formula  symmetry  functional  alloy formation enthalpy from the F-43m parent compounds MgIrRhAl and CdIrRhAl [meV atom⁻¹]
Mg3CdIr4Rh4Al4  P-43m  PBEsol  0.329